Simulation summary

NiPt₅Al₂ in Pbam was studied in r²SCAN, where its plasma frequency equals 3.33 eV, its rms Fermi velocity equals 3.70 ×10⁵ m/s, its resistivity times mean free path equals 18.0 ×10⁻¹⁶ Ω m², its lowest plasma frequency equals 3.26 eV, its highest plasma frequency equals 3.39 eV and its resistivity times mean free path along best axis equals 16.7 ×10⁻¹⁶ Ω m².

Within r²SCAN, LaIn in Cmcm is found to have a plasma frequency of 2.29 eV, a rms Fermi velocity of 3.80 ×10⁵ m/s, a resistivity times mean free path of 37.7 ×10⁻¹⁶ Ω m², a lowest plasma frequency of 2.12 eV, a highest plasma frequency of 2.37 eV and a resistivity times mean free path along best axis of 34.7 ×10⁻¹⁶ Ω m².

MgFe₂B₆ in Immm was studied in r²SCAN, where its plasma frequency equals 1.68 eV, its rms Fermi velocity equals 2.82 ×10⁵ m/s, its resistivity times mean free path equals 52.3 ×10⁻¹⁶ Ω m², its lowest plasma frequency equals 1.56 eV, its highest plasma frequency equals 1.81 eV and its resistivity times mean free path along best axis equals 43.8 ×10⁻¹⁶ Ω m².

Pd3RhSe8 in R-3m was studied in r2SCAN+rVV10, where its plasma frequency equals 2.25 eV, its rms Fermi velocity equals 3.65 ×10⁵ m/s, its resistivity times mean free path equals 40.4 ×10⁻¹⁶ Ω m², its lowest plasma frequency equals 1.71 eV, its highest plasma frequency equals 2.47 eV and its resistivity times mean free path along best axis equals 36.1 ×10⁻¹⁶ Ω m².

Within r²SCAN, V₂Re in I4/mmm is found to have a plasma frequency of 5.95 eV, a rms Fermi velocity of 6.52 ×10⁵ m/s, a resistivity times mean free path of 9.39 ×10⁻¹⁶ Ω m², a lowest plasma frequency of 5.39 eV, a highest plasma frequency of 6.20 eV and a resistivity times mean free path along best axis of 8.66 ×10⁻¹⁶ Ω m².

Within r2SCAN+rVV10, AsP in P3m1 is found to have a plasma frequency of 0.91 eV, a rms Fermi velocity of 3.19 ×10⁵ m/s, a resistivity times mean free path of 201 ×10⁻¹⁶ Ω m², a lowest plasma frequency of 0.85 eV, a highest plasma frequency of 1.02 eV and a resistivity times mean free path along best axis of 161 ×10⁻¹⁶ Ω m².

Sc₃AuN in Pm3̄m was studied in r²SCAN, where its plasma frequency equals 2.43 eV, its rms Fermi velocity equals 1.56 ×10⁵ m/s, its resistivity times mean free path equals 18.2 ×10⁻¹⁶ Ω m² and its spin polarisation of current equals -24 %.

Within r2SCAN+rVV10, Ba₅LaS₆ in C2/m is found to have a plasma frequency of 2.37 eV, a rms Fermi velocity of 5.30 ×10⁵ m/s, a resistivity times mean free path of 47.7 ×10⁻¹⁶ Ω m², a lowest plasma frequency of 2.20 eV, a highest plasma frequency of 2.65 eV and a resistivity times mean free path along best axis of 39.3 ×10⁻¹⁶ Ω m².

Within r²SCAN, TlCu₆O₈Br in Fm3̄m is found to have a plasma frequency of 1.33 eV, a rms Fermi velocity of 2.38 ×10⁵ m/s, a resistivity times mean free path of 68.9 ×10⁻¹⁶ Ω m² and a spin polarisation of current of 91 %.

Zr20Si13 in P2/m was studied in r²SCAN, where its plasma frequency equals 2.27 eV, its rms Fermi velocity equals 2.81 ×10⁵ m/s, its resistivity times mean free path equals 29.0 ×10⁻¹⁶ Ω m², its lowest plasma frequency equals 1.78 eV, its highest plasma frequency equals 3.02 eV and its resistivity times mean free path along best axis equals 18.7 ×10⁻¹⁶ Ω m².

Within r²SCAN, La₅Pd₂Ga in I4/mcm is found to have a plasma frequency of 1.64 eV, a rms Fermi velocity of 2.34 ×10⁵ m/s, a resistivity times mean free path of 47.8 ×10⁻¹⁶ Ω m², a lowest plasma frequency of 1.52 eV, a highest plasma frequency of 1.70 eV and a resistivity times mean free path along best axis of 45.8 ×10⁻¹⁶ Ω m².

Within r²SCAN, SrAg₂Zn₄ in I4/mmm is found to have a plasma frequency of 5.23 eV, a rms Fermi velocity of 8.10 ×10⁵ m/s, a resistivity times mean free path of 15.2 ×10⁻¹⁶ Ω m², a lowest plasma frequency of 5.20 eV, a highest plasma frequency of 5.29 eV and a resistivity times mean free path along best axis of 15.1 ×10⁻¹⁶ Ω m².

Within r²SCAN, Pd₉Cu₂Bi in P4/mmm is found to have a plasma frequency of 3.09 eV, a rms Fermi velocity of 2.58 ×10⁵ m/s, a resistivity times mean free path of 16.8 ×10⁻¹⁶ Ω m², a lowest plasma frequency of 2.79 eV, a highest plasma frequency of 3.23 eV and a resistivity times mean free path along best axis of 15.7 ×10⁻¹⁶ Ω m².

V₅Cr₄Au in P4/mmm was studied in r²SCAN, where its plasma frequency equals 3.68 eV, its rms Fermi velocity equals 2.91 ×10⁵ m/s, its resistivity times mean free path equals 12.3 ×10⁻¹⁶ Ω m², its lowest plasma frequency equals 3.03 eV, its highest plasma frequency equals 3.96 eV and its resistivity times mean free path along best axis equals 10.8 ×10⁻¹⁶ Ω m².

Ba₄Mg₃Ga₂ in C2/m was studied in r²SCAN, where its plasma frequency equals 1.85 eV, its rms Fermi velocity equals 2.72 ×10⁵ m/s, its resistivity times mean free path equals 43.0 ×10⁻¹⁶ Ω m², its lowest plasma frequency equals 1.48 eV, its highest plasma frequency equals 2.30 eV and its resistivity times mean free path along best axis equals 31.0 ×10⁻¹⁶ Ω m².

Within r2SCAN+rVV10, Y₈InS₄ in I4/m is found to have a plasma frequency of 1.88 eV, a rms Fermi velocity of 2.80 ×10⁵ m/s, a resistivity times mean free path of 43.9 ×10⁻¹⁶ Ω m², a lowest plasma frequency of 1.59 eV, a highest plasma frequency of 2.36 eV and a resistivity times mean free path along best axis of 35.1 ×10⁻¹⁶ Ω m².

Within r²SCAN, ErPdSn in P6̄2m is found to have a plasma frequency of 3.21 eV, a rms Fermi velocity of 5.04 ×10⁵ m/s, a resistivity times mean free path of 24.6 ×10⁻¹⁶ Ω m², a lowest plasma frequency of 2.70 eV, a highest plasma frequency of 4.05 eV and a resistivity times mean free path along best axis of 15.3 ×10⁻¹⁶ Ω m².

CaVMnP₂ in I4̄m2 was studied in r²SCAN, where its plasma frequency equals 2.26 eV, its rms Fermi velocity equals 2.87 ×10⁵ m/s, its resistivity times mean free path equals 30.1 ×10⁻¹⁶ Ω m², its lowest plasma frequency equals 1.90 eV, its highest plasma frequency equals 2.42 eV and its resistivity times mean free path along best axis equals 26.5 ×10⁻¹⁶ Ω m².

Hf2NiSi3 in Fmmm was studied in r²SCAN, where its plasma frequency equals 2.55 eV, its rms Fermi velocity equals 4.75 ×10⁵ m/s, its resistivity times mean free path equals 37.3 ×10⁻¹⁶ Ω m², its lowest plasma frequency equals 2.23 eV, its highest plasma frequency equals 2.69 eV and its resistivity times mean free path along best axis equals 32.2 ×10⁻¹⁶ Ω m².

MgScSe₂ in R3̄m was studied in r²SCAN, where its plasma frequency equals 3.51 eV, its rms Fermi velocity equals 4.30 ×10⁵ m/s, its resistivity times mean free path equals 17.8 ×10⁻¹⁶ Ω m², its lowest plasma frequency equals 2.68 eV, its highest plasma frequency equals 3.86 eV and its resistivity times mean free path along best axis equals 14.8 ×10⁻¹⁶ Ω m².

Within r²SCAN, SrPd₄In₆ in I4̄2m is found to have a plasma frequency of 3.50 eV, a rms Fermi velocity of 4.43 ×10⁵ m/s, a resistivity times mean free path of 19.0 ×10⁻¹⁶ Ω m², a lowest plasma frequency of 3.37 eV, a highest plasma frequency of 3.57 eV and a resistivity times mean free path along best axis of 18.4 ×10⁻¹⁶ Ω m².

Sc₂RhPt₅ in Pbam was studied in r²SCAN, where its plasma frequency equals 4.69 eV, its rms Fermi velocity equals 3.93 ×10⁵ m/s, its resistivity times mean free path equals 9.69 ×10⁻¹⁶ Ω m², its lowest plasma frequency equals 4.36 eV, its highest plasma frequency equals 4.90 eV and its resistivity times mean free path along best axis equals 9.02 ×10⁻¹⁶ Ω m².

Within r²SCAN, LaMnNiC₂ in I4̄m2 is found to have a plasma frequency of 3.58 eV, a rms Fermi velocity of 3.90 ×10⁵ m/s, a resistivity times mean free path of 15.5 ×10⁻¹⁶ Ω m², a lowest plasma frequency of 3.58 eV, a highest plasma frequency of 3.59 eV and a resistivity times mean free path along best axis of 13.9 ×10⁻¹⁶ Ω m².

Ti₂WPt in P4/mmm was studied in r²SCAN, where its plasma frequency equals 4.85 eV, its rms Fermi velocity equals 4.69 ×10⁵ m/s, its resistivity times mean free path equals 11.1 ×10⁻¹⁶ Ω m², its lowest plasma frequency equals 3.16 eV, its highest plasma frequency equals 5.50 eV and its resistivity times mean free path along best axis equals 8.81 ×10⁻¹⁶ Ω m².